Q³ α-cristobalite SiO2(101) surface (4.9 SiOH nm⁻²), band of the bend of OH bonded to Si (mixed with the Si-O stretch of OH bonded to Si; motion of the slab's own bonds; the lower in wavenumber of 2 such; 4 modes per cell) at the reacting site after the step O-MoOCl3* + H2O → O-MoOCl2(OH)* + HCl (earlier: MoOCl4 binds at O-H and loses Cl as HCl), 1.6 nm² cell | r2SCAN+rVV10 (remark: such values missed their lab check in r2SCAN+rVV10; the product may have lower forms) | ω_harm (lowest mode of the band) 961 1/cm | max. harmonic freq. in the band 985 1/cm
AlN(0001) with 3/4 ML of F (1 ML = one per top-layer Al atom), surface F atom (bonded to Al, and to B of the adsorbate; level with the adsorbate-free surface's top heavy atom) beside intact adsorbed BCl3, coverage 1.00 per nm² | r2SCAN+rVV10 (remark: the slab has an unscreened polarization field; a bond of the surface opens) | r(F-Al) 1.84 Å | r(F_surf–B_ads) 1.46 Å
SiO2/4H-SiC (polar faces), C atom (bonded to 1 C at 1.58 Å and 3 Si at 1.91 to 1.95 Å; 1.7 Å from the defect's centre; 3.2 Å into the 4H-SiC from the interface at the C face (000-1) of 4H-SiC) at a Si vacancy (charge +1; spin moment 1 μB; 3.8 Å into the 4H-SiC from the interface at the C face (000-1) of 4H-SiC) in a stack | HSE06 ΔSCF (remark: atoms' shifts narrowly missed their lab check; one small model of the interface; the mean of any spin-split line; atoms move off their sites) | C 1s XPS chemical shift from the mean binding energy in the defect-free 4H-SiC interior 1.23 eV
Si0.5Ge0.5(100)-2×1 with 1 ML of H (one on every dimer atom), surface Si atom (bonded to Si and 2 Ge, and to Si of the adsorbate; 0.1 Å below the adsorbate-free surface's top heavy atom) beside the adsorbed product of the step Si-H* + Si2Cl6 → Si-Si(SiCl3)Cl2* + HCl (SiCl3 = trichlorosilyl), coverage 0.82 per nm² | r2SCAN+rVV10 (remark: one random arrangement of the alloy; the product may have lower forms) | internuclear distance of the silicon-silicon bond 2.36 Å | shortest Si-Ge bond distance 2.40 Å | longest Si–Ge bond length 2.47 Å | silicon–silicon bond length to the adsorbed species 2.34 Å
gas-phase reaction CH3CH2NH2 → CH2NH2 + CH3 | PBE0-D3(BJ) (remark: not checked against measurements) | enthalpy change for the reaction at 298 K 333.5 kJ mol⁻¹ | reaction entropy at 298 K and 1 bar 166 J/(mol K)
bare tetragonal SrTiO3(001), SrO-ended, ordered monolayer of the thiol C8H18S (R-SH → RS* + H*, R = octyl, H* on a surface anion) | BEEF-vdW on rev-vdW-DF2 geometries (remark: not checked against measurements; a small difference, which magnifies errors; at one density or more, protons moved, so the layer isn't quite the equation's product) | differential reaction energy per molecule from 3.30 to 4.95 molecules/nm² (negative = favorable) -0.9 eV
amino-functionalized (001) facet of monoclinic-phase HfO2, carrying 3.8 NH2 bridges and 3.8 OH bridges per nm², Cl atom (bonded to Hf; one of 2 alike) of intact adsorbed HfCl4, coverage 0.95 per nm² | r2SCAN ΔSCF on r2SCAN+rVV10 geometries (remark: its lab check passed, but had no case like this; the surface is metastable, as it has a lower form) | Cl 2p3/2 core ionization energy (relative to the vacuum level of the surface with no adsorbate, calibrated using one experimental peak) 203.13 eV
H-Ge(100) surface (2×1, 1 H on each dimer atom), etch step (*Ge)2(*GeH)Ge• + CH3F(g) → (*Ge)2(*GeH)GeF + CH3(g) (the dangling bond taking F from CH3F), 1.28 nm² cell | transition-state theory on r2SCAN+rVV10 (remark: this method missed its lab check on barriers; semilocal DFT tends to lower or remove radicals' barriers) | log₁₀ of the barrier-crossing rate (s⁻¹ per free site) from the gas phase at 25 °C and 1 Torr -9.3 | log₁₀ of the barrier-crossing rate (s⁻¹ per free site) from the gas phase at 250 °C and 1 Torr -3.5 | log₁₀ of the barrier-crossing rate (s⁻¹ per free site) from the gas phase at 600 °C and 1 Torr -0.1 | base-10 logarithm of the first-order rate constant in s⁻¹ for reaction of the adsorbed reactant at 25 °C -3.4 | base-10 logarithm of the first-order rate constant in s⁻¹ for reaction of the adsorbed reactant at 250 °C 3.6
Cr-doped rocksalt GaN with 25% of the cation sites substituted, stress-free, one quasi-random Ga36Cr12N48 cell | DFT-PBEsol (remark: not checked against measurements; an electronic state is unsure) | unit-cell edge length a 4.204 Å
clean α-Al2O3(1-102) surface, C atom (in C3H9Si; bonded to 3 H and Si; one of 3 alike) of reacted SiMe3Cl (split into C3H9Si (on O) and Cl (on Al)), coverage 0.82 per nm² | r2SCAN on r2SCAN+rVV10 geometries (remark: other products may be lower) | ground-state QTAIM charge of C -0.70 e | net Bader charge of the core-ionized carbon atom, core-hole charge included -1.42 e | increase in the adsorbate's Bader electron population with the core hole (an overestimate of the charge transfer) 0.11 | full span of initial-state C 1s XPS shifts within the set of like atoms (highest − lowest) 0.26 eV
the aqueous cleavage of the Si-O bond of SiF3-OZr(OH)3 (a cluster model of a silicate of Zr) by water, 3 further explicit waters, in pure water, associative path | PBE0-D3(BJ)/SMD//B3LYP-D4 (remark: this method missed its lab check; includes the metal's uptake of water; the metal may hold too few waters; forms with a further bridge, which can be much lower, were left out) | relative free energy ΔG of the adduct INT3 at 25 °C with the separated reactants as reference -9.7 kJ mol⁻¹ | relative Gibbs energy of intermediate 4 (adduct, 25 °C, separated reactants taken as zero) -3.2 kJ mol⁻¹ | relative free energy ΔG of the Si–O bond-breaking transition state TS5 at 25 °C (separated reactants taken as zero) 14.5 kJ mol⁻¹ | Gibbs free energy change from the separated reactants to the product complex at 25 °C -28.0 kJ mol⁻¹
In2O3 with an amorphous structure, In atom (bonded to 6 O; 2.85 Å from the defect) at interstitial H (charge +1; as a hydroxyl; nearest metals In at 2.5 Å, In at 2.6 Å, In at 2.7 Å, In at 2.8 Å and In at 2.9 Å) | DFT-r2SCAN (remark: such values missed their lab check, which had only other elements; a learned potential made the glass) | ¹¹⁵In quadrupolar coupling constant C_Q -224 MHz | asymmetry parameter of the nuclear quadrupole interaction 0.15
ZrSi2 (Cmcm), Ni in an interstitial position | RPBE on r2SCAN geometries (remark: not checked against measurements) | dissolution energy of Ni, referenced to bulk Ni -0.94 eV
the reaction CHC(O)CCHO* → CC(O)CCHO* + H* on Ir(100) | optB88-vdW//rev-vdW-DF2 (remark: the same calculation in rev-vdW-DF2 missed its lab check) | Ea from the adsorbed reactant 1.11 eV
Mn substituting for Ru at the Σ5 (210)[001] symmetric tilt grain boundary in CsCl-type RuAl, 0.84 solute atoms per nm² | DFT-PBEsol | μ(Mn solute) 2.85 μ_B
oxidative reaction between the HO2⁻ ion and the Si–H bond of Si(SiH3)3–H (a molecular model of silicon) in aqueous medium, 6 further explicit waters, etchant at 1 mol/L, one-step oxidation | ωB97M-V/SMD//B3LYP-D4 (remark: this method missed its lab check) | Gibbs free energy of the reactant complex relative to the separated reactants at 25 °C 15.2 kJ mol⁻¹ | Gibbs free energy change from the separated reactants to the product complex at 25 °C -399.8 kJ mol⁻¹